First-principles data

HSE06 with spin–orbit coupling predicts that Ge5Te4Se (C2/m) has a undoped conductivity over relaxation time (900 K) of 3.1 ×10¹⁸ per Ω m s.

r2SCAN predicts that Mg2IrZn2 (C2/c) has a quadrupole coupling size (Ir) of 173 MHz and a highest NQR line (Ir) of 92.3 MHz.

r²SCAN+rVV10 gives a TiN(001)/Ta-terminated Ta2N(0001) stack a work of separation of 3.35 J/m², a work of adhesion (at most twice the metal's surface energy) of 2.94 J/m² and a contact angle of 0 degrees.

DD-RSH-CAM gives a S atom occupying an As lattice site in monoclinic IrSbAs (P2_1/c) (remark: further charges may be stable) a transition level above valence band (+1/-1) of 0.71 eV and a transition level below conduction band (+1/-1) of 0.38 eV.

r²SCAN+rVV10 with HSE06 band edges gives Cmme Pb2OClF(010) on top of Pna2_1 BiInO3(110) (remark: this method missed its lab check) a conduction offset (film less substrate) of -0.66 eV.

r²SCAN+rVV10 gives Pm-3m NdHg(110) on P-62m Pd2Ge(10-10) a work of separation of 2.63 J/m², a shortest distance across of 2.70 Å and a contact potential of -1.48 eV.

r²SCAN+rVV10 with HSE06 band edges predicts that R-3 MgPSe3(0001) on I4/mmm Bi2O2Se(112) has a conduction offset (film less substrate) of 0.67 eV.

r2SCAN gives orthorhombic Ti2IrPt (Cmmm) a field gradient Vzz (Ir) of -11.6 ×10²¹ V/m² and a field gradient's asymmetry (Ir) of 0.18.

HSE06 with spin–orbit coupling gives p-type conduction in koettigite (Zn3(AsO4)2·8H2O) (remark: The holes are so heavy that they may hop rather than move in bands, which the calculation assumes) a Seebeck coefficient at 600 K (doping 1e+18 per cm³) of 770 μV/K, a Seebeck coefficient at 600 K (doping 1e+19 per cm³) of 571 μV/K, a Seebeck coefficient at 600 K (doping 1e+20 per cm³) of 373 μV/K and a Seebeck coefficient at 600 K (doping 1e+21 per cm³) of 176 μV/K.

r²SCAN+rVV10 gives the 189Os Mössbauer spectrum of rhombohedral KOsBr6 (R-3m) a quadrupole coupling (Os) of 2.13 mm/s, a field gradient Vzz (Os) of 2.99 ×10²¹ V/m² and a field gradient's asymmetry (Os) of 0.00.

r²SCAN with HSE06 band edges predicts that a Ru atom occupying a Zr lattice site in ferroelectric orthorhombic ZrO2 (under the most favorable growth conditions for the defect) has a formation energy with Fermi level in mid gap of 1.47 eV.

r²SCAN+rVV10 shifted to the HSE06 gap predicts that triclinic C28H18N4O2 (P-1) has a direct absorption at 589 nm of 6.6 per μm.